Calculated properties

r2SCAN gives monoclinic Hf2V4Ga3C3 (C2/c) a field gradient Vzz (Hf) of 4.43 ×10²¹ V/m², a field gradient's asymmetry (Hf) of 0.85, a quadrupole coupling size (Hf) of 361 MHz and a highest NQR line (Hf) of 71.3 MHz.

r2SCAN gives rhombohedral Ca3Pt7Ga2 (R-3m) a reflectance (450 nm) of 58 %, a reflectance (550 nm) of 63 %, a reflectance (633 nm) of 62 % and a reflectance (650 nm) of 61 %.

r2SCAN predicts that Mg2Pd2In (Immm) has a field gradient Vzz (Mg) of -1.03 ×10²¹ V/m², a field gradient's asymmetry (Mg) of 0.67, a quadrupole coupling size (Mg) of 4.96 MHz, a highest NQR line (Mg) of 1.39 MHz, a field gradient Vzz (Pd) of -8.79 ×10²¹ V/m² and a field gradient's asymmetry (Pd) of 0.94.

r2SCAN gives MgPd2Ag2 (C2/m) a plasma frequency of 6.66 eV, a rms Fermi velocity of 9.28 ×10⁵ m/s, a resistivity times mean free path of 10.6 ×10⁻¹⁶ Ω m², a lowest plasma frequency of 6.46 eV, a highest plasma frequency of 6.78 eV and a resistivity times mean free path along best axis of 9.77 ×10⁻¹⁶ Ω m².

r2SCAN predicts that tetragonal Ni9Sn2S2 (I-4m2) has a states at the Fermi level per eV per atom of its element (Ni 3d) of 0.59, a states at the Fermi level per eV per atom of its element (Sn 5s) of 0.029, a states at the Fermi level per eV per atom of its element (Sn 5p) of 0.17 and a states at the Fermi level per eV per atom of its element (S 3p) of 0.46.

HSE06 gives monoclinic CsRb2AsF6 (P2_1/c) a calculated band gap of 5.85 eV.

r2SCAN+U gives tetragonal CrSbO4 (chromium antimonate) (I-4m2) a mean Bader charge (Cr) of 1.91 e, a mean Bader charge (Sb) of 3.11 e and a mean Bader charge (O) of -1.26 e.

r2SCAN+SOC predicts that L12 FeNi3 has an orbital moments (spins along a, Fe) of 0.045 μB and an orbital moments (spins along a, Ni) of 0.041 μB.

r2SCAN predicts that orthorhombic Sc6Ga2Al (Immm) has a permittivity at 633 nm (ε1) of -3.9 and a permittivity at 633 nm (ε2) of 17.

r2SCAN gives tetragonal Ca2MgZn4Al3 (P-4m2) a formation energy of -0.25 eV/atom.

r2SCAN predicts that CmFeC2 (Amm2) has a resistivity times mean free path along worst axis of 280 ×10⁻¹⁶ Ω m².

r2SCAN predicts that Sc3Ni2Ga (P4/mmm) has an elastic constant (C11) of 161 GPa, an elastic constant (C12) of 70.1 GPa, an elastic constant (C13) of 85.1 GPa, an elastic constant (C33) of 136 GPa, an elastic constant (C44) of 58.9 GPa and an elastic constant (C66) of 55.1 GPa.

r2SCAN gives Y4Au3Ga (Pmm2) a calculated band gap with spin-orbit coupling of 0.00 eV.

r2SCAN+rVV10 predicts that rhombohedral K4ThPu3S8 (R-3m) has a mean Bader basin volume (K) of 21.0 Å³, a mean Bader basin volume (Th) of 21.1 Å³, a mean Bader basin volume (Pu) of 21.5 Å³ and a mean Bader basin volume (S) of 33.1 Å³.

r2SCAN+rVV10 predicts that triclinic C3H14FInN2O6P2 (P-1) has an electron density of states mass of 2.8 m_e, an effective density of conduction states at 300 K of 1.1e+20 per cm³, a distance to the next conduction band of 0.12 eV, a hole mass of 17 m_e, a hole density of states mass of 13 m_e and an effective density of valence states at 300 K of 1.2e+21 per cm³.

r2SCAN gives hexagonal Fe3RhIr3 (P6_3/m) a sizes of spin moments (with spin-orbit coupling, Fe) of 3.15 μB.